Calculated properties

bare Co(0001) facet, reaction NH3 → NH2* + H* (dissociative adsorption), A = 0.84 nm² per surface cell / rev-vdW-DF2//r2SCAN+rVV10 (remark: r2SCAN+rVV10 missed its lab check on barriers) / activation barrier (from the adsorbed state) 1.17 eV / transition-state energy (relative to the separated reactants) 0.28 eV / reverse barrier 1.06 eV
bare (001)-oriented monoclinic HfO₂, reconstructed, recoil ejection of Hf from the surface, Hf atom held by 5 Hf-O bonds to the surface, 0.92 Å below the outermost atom, recoil direction 50° from the outward normal with random open azimuth, 1.06 nm² cell, 0 K / HSE06 on r2SCAN geometries (remark: not checked against measurements) / frozen-atom removal energy (to take neutral Hf far away with every atom frozen) 23.26 eV
shorted MIM capacitor with a wurtzite GaN(0001) layer and LaNiO₃(001) electrodes (NiO₂ termination), thickness 8 cation planes, cubic perovskite LaNiO₃ lattice-matched to the film, single-domain / RPBE on r2SCAN+rVV10 geometries (remark: the same calculation in HSE06 missed its lab check; an electrode reconstructed; an interface reacted; sensitive to spin; in GaN, electron barriers came out too high and hole barriers too low) / electron barrier (interface that the polarization points away from) 0.96 eV / electron barrier (interface that the polarization points toward) 0.91 eV / hole barrier (interface that the polarization points away from) 1.06 eV / hole barrier (interface that the polarization points toward) 1.11 eV
aqueous conversion of [Ru(HO2)3(H2O)3]⁺ (octahedral, singlet, ligand bound by 3 O, protonated at O ×3) to [Ru(HO2)3(H2O)3]⁺ (octahedral, triplet, ligand bound by 3 O, protonated at O ×3), ligand, in any protonation state: peroxide / ωB97M-V/SMD//B3LYP-D4 with 12 explicit outer waters and a learned potential's vibrations (remark: not checked against measurements; unsure by about 10 kJ/mol) / standard Gibbs energy change at 25 °C 12.0 kJ/mol
AlN(10-10) terminated by Al–NH₂ and N–H groups (one per surface Al and N, respectively), reaction N-AlH2(NEtMe2)* + NH3 → N-AlH(NH2)(NEtMe2)* + H2 (co-reactant's ligand exchange; following N-H* + AlH3(NEtMe2) → N-AlH2(NEtMe2)* + H2; the grafted Al is bonded to one N and two NH2 of the surface), in-plane supercell area of 0.93 nm² / r2SCAN+rVV10 (remark: not checked against measurements; a ligand had already left the adsorbed group, unlike in the equation; the reference surface relaxed to a lower form; the starting fragment isn't quite the equation's) / adsorption energy before reaction (negative if bound) -0.42 eV / reaction energy (from the separated reactants to the separated products) -0.70 eV / reaction energy (from the separated reactants to the separated products, at the best site found) -0.75 eV / reaction energy (from the separated reactants to the adsorbed products, before desorption) -0.80 eV / desorption energy of the gaseous product 0.09 eV
H-terminated Si(111) (one H per surface Si atom), recoil ejection of SiH from the surface, one trajectory following a 10.3 eV kick to the entire SiH group, 50° from the outward normal at a random open azimuth, 3 Si-Si bonds to the surface, Si 1.50 Å beneath the uppermost atom, cell area 1.15 nm², 0 K / r2SCAN molecular dynamics / greatest force pulling the SiH back 2.75 eV/Å / rise of the SiH at the greatest force 1.05 Å / angle of its flight from the normal (as the SiH comes clear) 79 degrees / kinetic energy of its lateral motion (as the SiH comes clear) 1.73 eV / kinetic energy of its rotation and vibration (as the SiH comes clear) 0.01 eV / kinetic energy of the slab (as the SiH comes clear) 1.05 eV
the reaction H2O* → OH* + H* on Rh(111) precovered with 2.5 Me-amd per nm², 1.57 nm² cell, Me-amd: N,N'-dimethylacetamidinate / harmonic transition-state theory on RPBE//rev-vdW-DF2 (remark: any barrier to entering the layer is left out) / log10 of the reaction probability per collision from the gas (300 °C, if the layer doesn't block it) -11.5
reaction Ru(Me-amd)2(CO)2* → Ru(Me-amd)(CO)2* + Me-amd* on Al-terminated RuAl(100) precovered with 14.9 Al per nm², 1.61 nm² cell, Me-amd: N,N'-dimethylacetamidinate / rev-vdW-DF2 (remark: this method missed its lab check on clean surfaces' barriers; the surface itself rearranges; the layer is metastable; the clean surface was searched harder than the layer; DFT didn't follow the whole path; it binds differently on the clean surface; the clean surface's value is doubtful) / energy of the transition state less that on the clean surface, both relative to the gas -0.39 eV